First-principles data

Compound & Space group & Case & Functional & Remark & Result & observed \\
\hline
Fe$_{5}$Sn(110) & C2/m, #12 & slab thickness = 14.2 Å & HSE & - & work function φ 3.52 eV & - \\
AlBN$_{2}$(11-20) & R3m, #160 & slab thickness = 4.3 Å & LAK & - & EA 3.30 eV & - \\
MoRh$_{4}$ & I4/mmm, #139 & - & HSE & - & theoretical band gap 0.00 eV & - \\
rock-salt InN & Fm-3m & V substituting for In, 1 in 16 & HSE & - & net spin magnetization integrated over the cell 2 μB; largest on-site spin moment 1.935 μB & - \\
NpO$_{2}$F$_{2}$ (neptunyl difluoride) & R-3m, #166 & - & r2SCAN+D3(BJ) & - & largest on-site spin moment 0.790 μB & - \\
Ti$_{5}$In(10-10) & P-62m, #189 & slab thickness = 4.4 Å & r2SCAN+SOC & - & average DOS within approximately ±0.2 eV of the Fermi level 2.370 states/eV per atom & - \\
TaMo$_{2}$(110) & P4/mmm, #123 & slab thickness = 6.7 Å & DFT-LDA & doubtful: it includes the strain energy of another functional's geometry & E$_{surf}$ 3.32 J/m² & - \\
CoB$_{2}$SnO$_{6}$ & R-3, #148 & point defect F$_\text{O}$, substitution level 1/18 & GGA-PBEsol & - & theoretical ε(lowest unoccupied) − ε(highest occupied) 0.000 eV & - \\
Mg$_{2}$CdSc$_{3}$Ta$_{3}$ & Fmm2, #42 & - & r²SCAN & doubtful: it includes the strain energy of another functional's geometry & excess enthalpy over a mechanical mixture of I4mm MgScTa and I4mm CdScTa -13.93 meV/atom & - \\
Hg$_{2}$Zn$_{5}$Se$_{2}$Te$_{5}$ & P1, #1 & point defect Ga$_\text{Hg}$ (next to 4 Te), substitution level 1/4 & r²SCAN & - & lattice constant a 4.311 Å; lattice parameter b 7.500 Å; lattice parameter c 12.92 Å; mean dopant–neighbour distance over the 4 closest atoms 2.715 Å; per-atom volume change ΔV/V$_{0}$ -0.153 % & - \\
PtGe2 & Pnnm & (110) surface, 12.7 Å film & HSE & - & work function φ 4.38 eV & - \\
TiNi$_{2}$CuAl$_{2}$ & Amm2, #38 & neutral point defect Cu$_\text{Ti}$, periodic cell with 24 atoms & DFT-LDA & - & average DOS within approximately ±0.4 eV of the Fermi level 0.627 states/eV per atom & - \\
Bi$_{3}$SbTe$_{6}$ & P2$_{1}$/m, #11 & point defect Si$_\text{Bi}$ (site 2 of 3), substitution level 1/12 & r2SCAN+D3(BJ) & doubtful: it includes the strain energy of another functional's geometry & ΔE$_{sub}$ 1.40 eV & - \\
Rh & Fm-3m & - & r²SCAN & - & average DOS within approximately ±0.4 eV of the Fermi level 1.363 states/eV per atom & - \\
TiS2 & I41/amd & Sr substituting for Ti, 1 in 8 & AM05 & - & largest on-site spin moment 0.000 μB & - \\
LaTlI & - & Sc substituting for La in a sheet, 1 in 8 & r²SCAN & doubtful: a reported test of magnetic order or of stability may not show what is said of it & mean dopant–neighbour distance over the 6 closest atoms 3.058 Å & - \\
Nb2C & Pnma & Cr substituting for Nb (site 2 of 2), 1 in 16 & DFT-LDA & - & average DOS within approximately ±0.4 eV of the Fermi level 0.489 states/eV per atom & - \\
Y$_{5}$P$_{4}$S(110) & I4/m, #87 & slab thickness = 12.5 Å & HISS & - & theoretical band gap 0.00 eV & - \\
WFe$_{2}$Ni(100) & I-4m2, #119 & slab thickness = 3.6 Å & r2SCAN+rVV10 & - & net magnetic moment μ 1.36 μB/atom & - \\
CoPtNi$_{3}$(11-20) & R3m, #160 & slab thickness = 7.7 Å & MVS & - & average DOS within approximately ±0.2 eV of the Fermi level 1.352 states/eV per atom; DOS spin polarization near E$_{F}$ -76.66 %; largest on-site spin moment 2.089 μB & - \\
Ga$_{5}$As$_{3}$Sb$_{2}$ & I-4m2, #119 & - & HSE & - & theoretical lowest direct bandgap 0.686 eV & GaAs0.6Sb0.4 (alloy, F-43m): band gap = 0.95 eV (298 K, E0 transition; flash-evaporated films and bulk samples, optical measurement) \\
La2Ir4CuAs3 & P-4m2 & neutral As vacancy (4-fold site), 40-atom cell & r²SCAN & - & average DOS within approximately ±0.4 eV of the Fermi level 0.454 states/eV per atom & - \\
Ga$_{4}$Se$_{3}$S & Pmn2$_{1}$, #31 & - & HSE06+D3(BJ) & - & theoretical largest spacing between adjacent energy levels near the Fermi level 1.944 eV; theoretical ε(lowest unoccupied) − ε(highest occupied) 1.944 eV & - \\
CaPdSeO$_{6}$ & P312, #149 & neutral point defect V$_\text{O}$, periodic cell with 27 atoms & HSE & - & average outward movement of the atoms coordinating the defect site 0.042 Å; largest displacement of a host atom 0.328 Å & - \\
Fe$_{3}$Ga$_{2}$(10-11) & R-3m, #166 & slab thickness = 10.1 Å & HSE & doubtful: it includes the strain energy of another functional's geometry & E$_{surf}$ 1.29 J/m² & - \\
α-elemental iron & - & - & GGA-PBEsol & - & average DOS within approximately ±0.2 eV of the Fermi level 0.954 states/eV per atom; average Fermi velocity 4.169 10⁵ m/s; DOS spin polarization near E$_{F}$ 43.90 %; largest on-site spin moment 2.071 μB; magnetocrystalline anisotropy energy (positive for an easy axis) 0.000 meV/atom; E$_{MCA}$/V (easy axis positive) 0.000 MJ/m³ & ordered moment = 2.175 μB (α, for Fe, 300 K, spin moment), magnetic anisotropy constant = 0.048 MJ/m³ (298 K) \\
Mg$_{5}$La$_{4}$Y(110) & P4/mmm, #123 & slab thickness = 11.0 Å & r²SCAN & - & E$_{surf}$ 0.86 J/m² & - \\
In (indium metal) & P6$_{3}$/m, #176 & (11-20)-oriented surface, slab thickness = 8.8 Å & HSE & - & work function φ 3.82 eV & In (tetragonal, In type, I4/mmm): work function = 4.08 eV \\
NiCuSn$_{4}$ & P4/mmm, #123 & point defect In$_\text{Sn}$, substitution level 1/16 & WC & doubtful: it includes the strain energy of another functional's geometry & ΔE$_{sub}$ -0.09 eV & - \\
Sn$_{2}$Cr$_{3}$Se$_{8}$ & C2/m, #12 & - & r²SCAN & - & lattice constant a 13.29 Å; lattice parameter b 7.548 Å; lattice parameter c 6.502 Å & - \\
L21 NbNi$_{2}$Sn & - & point defect In$_\text{Sn}$, substitution level 1/8 & WC & doubtful: it includes the strain energy of another functional's geometry & ΔE$_{sub}$ -0.08 eV & - \\
ScTiCu$_{4}$Al$_{2}$ & Fddd, #70 & - & HISS & - & average DOS within approximately ±0.4 eV of the Fermi level 0.234 states/eV per atom & - \\